Zr3NbPd2, (110) film, about 10 Å thick ({110} on the underlying cubic axes), with Cu for the outermost Pd by HISS → computed VBM–CBM gap 0.00 eV
Ta2Te5Se3 [Pm, #6] by HSE06 → computed VBM–CBM gap 0.00 eV
NaGaO2 (sodium gallate), (010)-cut slab, ~7 Å thick, outermost Na replaced by K by HSE06 → computed VBM–CBM gap 4.00 eV
Mn4FeNi5 [P2/m] by r2SCAN → computed VBM–CBM gap 0.00 eV
Sr2CrN3 [P-1, #2], (001)-oriented surface, 18.1 Å slab by r2SCAN+rVV10 → computed VBM–CBM gap 1.06 eV
La2SnO5 [Pbam, #55] by HISS → computed VBM–CBM gap 4.64 eV
CrRh2Co [I4/mmm, #139], (100)-oriented surface, 5.6 Å slab by HSE06 → computed VBM–CBM gap 0.00 eV
InSb3S6 [Cmc2_1, #36] by r2SCAN → computed VBM–CBM gap 1.65 eV